Computed values

## HCl/Si(100) at a coverage of 0.8 HCl per nm², starting from the clean p(2×2) buckled-dimer surface, 1.18 nm² cell
r²SCAN+rVV10 results
N_broken (back bonds, per cell): 0.0

## gaseous ReS, name: rhenium monosulfide
ωB97M-V//ωB97X-D3(BJ) results
remark: a ground state's spin is unsure
ground-state multiplicity: 6

## NbAs (I4₁md), unsupported Ø 0.43 nm nanowire with [110] axial orientation, made, 4 atoms per repeat, as Nb2As2
r2SCAN results
bond deficit of the ideal cut normalised to the bulk bond count (r_cut = 3.16 Å): 50 %
share of atoms with fewer nearest neighbours than in the bulk (ideal cut): 100 %

## amorphous Si3N4 with 4.3 NH2 and 4.3 NH per nm², RuO4 adsorbed on a full inhibitor layer of CF3COOH (bound by CF3COOH + NH2* → C2O2F3* + NH3; 3.4 per nm²), 1.16 nm² cell
transition-state theory on HSE06-D3(BJ)//r²SCAN+rVV10 results
remark: not checked against measurements; one patch of a glass that a learned potential made; the slab has a lower form; with estimated vibrations
activation energy of non-dissociative desorption at 250 °C (Arrhenius): 0.39 eV
common logarithm of k_des in s⁻¹ for the molecularly adsorbed species leaving intact at 150 °C: 10.7
common logarithm of k_des in s⁻¹ for the molecularly adsorbed species leaving intact at 250 °C: 11.6
common logarithm of k_des in s⁻¹ for the molecularly adsorbed species leaving intact at 350 °C: 12.2

## reaction of Al(CH₃)₃ with HCl to form Al(CH₃)₂Cl and CH₄ in the gas phase
r²SCAN-D4//ωB97X-D3(BJ) results
remark: the same calculation in ωB97M-V missed its lab check on activation energies
activation enthalpy ΔH‡ at 298 K for the singlet pathway from isolated reactants: -22.9 kJ mol⁻¹

## calcium- and oxygen-doped cubic rocksalt Al₀.₆₇Sc₀.₃₃N (8.33% of cation sites and 8.33% of anion sites, respectively), stress-free, one quasi-random Al28Sc16Ca4N44O4 cell
r²SCAN+rVV10 results
mean Bader net atomic charge on aluminum: 2.51 e
mean Bader net atomic charge on scandium: 1.90 e
mean Bader net atomic charge on calcium: 1.41 e
mean Bader net atomic charge on nitrogen: -2.27 e
mean Bader net atomic charge on oxygen: -1.61 e

## RhSi (Pnma), bound N–vacancy pair, with the vacancy on the Rh site,, N next to 3 Si and 1 Rh, including the vacancy's formation, N taken from N2 gas, removed Rh referred to the pure element
r2SCAN results
remark: not checked against measurements
solution energy E_sol excluding zero-point energy: 2.84 eV
ZPE-corrected solution energy: 2.87 eV

## reduced-density amorphous InGaZnO₄ (ρ = 4.75 g cm⁻³), Ga atom (bonded to 4 O; 2.26 Å from the defect) at interstitial H (charge -1; as a hydroxyl; nearest metals Ga at 2.3 Å, Zn at 2.4 Å, In at 2.6 Å, Zn at 2.9 Å and In at 3.0 Å)
LAK on r²SCAN geometries results
remark: such values missed their lab check; a learned potential made the glass; metals trap two of the electrons, and in HSE06 such forms are almost never as stable as charge +1
⁷¹Ga C_Q: -18.3 MHz

## I in place of one Ti atom 4.2 Å below the Si-terminated C49-TiSi2(021) surface, axes a < c < b
r²SCAN+rVV10 on rescaled rev-vdW-DF2 geometries results
remark: the same calculation in rev-vdW-DF2 missed its lab check on pure metals; the real surface would probably be partly covered by its own adatoms
I-for-Ti substitutional energy with μ(I) = E(HI, gas) − ½E(H₂, gas) and μ(Ti) = E(solid Ti) per atom: 7.98 eV

## gaseous Ga(NH2), name: amidogallium
r²SCAN-D4//ωB97X-D3(BJ) results
remark: not checked against measurements
adiabatic ionisation energy: 8.52 eV

## substrate-free film of 6 cation layers cut parallel to (101̄0) from a wurtzite-type AlN crystal (P63mc), 2×1 cell, with 4 H2O taken up on each face per 31 Å² cell
r²SCAN+rVV10 results
remark: not checked against measurements
mean surface M–(μ_3-NH) distance: 1.89 angstrom
⟨q_Bader⟩ of μ_3-NH at the surface: -1.61 e
⟨M–NH₂⟩ bond length for surface NH₂ on 1 metal center: 1.83 angstrom
avg. NH₂ Bader charge (at the surface, bound to 1 cation): -0.77 e
⟨M–NH₃⟩ bond length for surface NH₃ on 1 metal center: 1.98 angstrom
avg. NH₃ Bader charge (at the surface, bound to 1 cation): 0.00 e

## Cr adatom on a free-standing 1T-TiS₂ monolayer containing a single top-layer S vacancy, where it lands from below
r²SCAN+rVV10 results
remark: this method missed its lab check
out-of-plane position relative to the sheet center plane: -2.35 angstrom

## the reaction SiHCl3* → SiCl3* + H* on Si-terminated tetragonal WSi2(112)
harmonic transition-state theory on RPBE//rev-vdW-DF2 results
remark: the reactant is unbound in this method, so this means little
log10(kf/s⁻¹) at 200 °C: 5.7
log10(kf/s⁻¹) at 300 °C: 6.8
log10(kf/s⁻¹) at 400 °C: 7.6

## Pca2₁ HfO₂ with 6.25% Ti on the cation sites, (111) film at +3% biaxial strain, one quasi-random Hf30Ti2O64 cell, uniform polarization reversal with oxygen crossing the cation planes, through Pbcm
HSE06 on r²SCAN+rVV10 geometries results
calculated band gap Eg (at the transition state): 4.53 eV

## stack of monoclinic HfO2(010) between Mo(110) electrodes with 5.6 more O per nm²
HSE06 results
remark: one small model of the interface
ΔN_Bader/A of the electrode (positive for electrons gained): -7.28 per nm²

## a regular Si-O bond near the interface of amorphous SiO2 on amorphous InGaZnO4 (model 2), 2.1 Å into the amorphous SiO2 from interface 1, total charge 0, reaction: Si-O + a free H atom → Si• + H-O
r2SCAN results
remark: one path at one site in one model; an end point may not be fully relaxed; a higher saddle may be missing; more than one step, with one saddle converged; the path dips below its end; only H's modes are counted; not checked against measurements
zero-point vibrational energy (ZPVE) correction to the forward barrier height, with H: 0.060 eV
change in forward barrier height due to zero-point energy, deuterated: 0.043 eV
zero-point energy correction to the reverse barrier for hydrogen: -0.183 eV
change in reverse barrier height due to zero-point energy, D case: -0.130 eV
zero-point energy correction to the reaction energy, with hydrogen: 0.244 eV
ZPE(final state) − ZPE(initial state), D isotope: 0.172 eV